3C-silicon carbide [F-43m], Cu hopping between interstitial positions, path: the lowest for long-range travel, charge +1; HSE06 (remark: not checked against measurements); lowest principal value of the elastic dipole difference, saddle point minus orientation-averaged ground state (positive = expansive) -4.9 eV; ΔP<sub>2</sub> (ΔP<sub>1</sub> ≤ ΔP<sub>2</sub> ≤ ΔP<sub>3</sub>), principal values of the saddle-point elastic dipole minus the orientation-averaged ground-state dipole, positive = expansive 6.5 eV; maximum eigenvalue of the elastic dipole difference P<sub>saddle</sub> − ⟨P<sub>gs</sub>⟩, with ⟨ ⟩ the average over orientations (positive = expansive) 6.5 eV
SiMe2Cl2 adsorbed on bare C54-TiSi2(001), molecularly adsorbed at 0.64 per nm²; optB88-vdW (remark: the thin slab distorts; the surface is metastable, as it has a lower form; at best metastable, as a reacted form is lower in r2SCAN+rVV10); shortest interfacial Cl-Ti bond, adsorbate Cl to substrate Ti 2.78 Å
amorphous InGaZnO4 of low density (4.75 g/cm³), Zn atom (bonded to 4 O at 1.88 to 2.03 Å), defect-free, quenched sample 6; r2SCAN (remark: such values missed their lab check; a learned potential made the glass; the sign means little, as η is near 1); ⁶⁷Zn C_Q -17.1 MHz; EFG asymmetry parameter η 0.94
TiN [Fm-3m], W on Ti's site at the top of the slip by 1/2[1-10] on (110); r2SCAN (remark: not checked against measurements); segregation energy at the site closest to the fault plane (negative = bound) -0.462 eV
silanol-terminated (101) alpha-cristobalite SiO<sub>2</sub> with 4.9 Q³ Si-OH sites per nm², ordered monolayer of the silanetriol C12H28O3Si (O-H* + R-Si(OH)3 → O-Si(OH)2R* + H2O, R = dodecyl); BEEF-vdW on rev-vdW-DF2 geometries (remark: not checked against measurements; the silanes aren't cross-linked; a small difference, which magnifies errors); differential reaction energy per molecule from 2.45 to 4.90 molecules/nm² (negative = favorable) -0.9 eV
InPdLu [P-62m]; PBEsol; a-axis length 7.5929 Å; c-axis lattice parameter 3.6571 Å [measured: a = 7.629, c = 3.684 Å (Fe2P type)]
second transition state in the aqueous cleavage of the Si-O bond of SiF3-OH by H3PO4, 3 further explicit waters, etchant at 1 mol/L, associative path; at this point: Si-O forms; B3LYP-D4/C-PCM; length of the Si–O bond to the leaving group 1.695 Å; magnitude of the unstable-mode frequency 50 cm^-1; silicon–oxygen separation along the forming bond 2.847 Å; ∠(forming bond, bond to LG) 77 °
dissociation of adsorbed Si<sub>2</sub> into 2 Si adatoms on the Al-terminated Al<sub>3</sub>Ta(110) surface; harmonic transition-state theory on RPBE//rev-vdW-DF2; log₁₀ of the forward rate constant k<sub>f</sub> (s⁻¹) at 200 °C 5.0; log₁₀ of the forward rate constant k<sub>f</sub> (s⁻¹) at 300 °C 6.4; log₁₀ of the forward rate constant k<sub>f</sub> (s⁻¹) at 400 °C 7.4; lg(k<sub>rev</sub>/s⁻¹) at 300 °C, site-normalised, unit coverages 11.3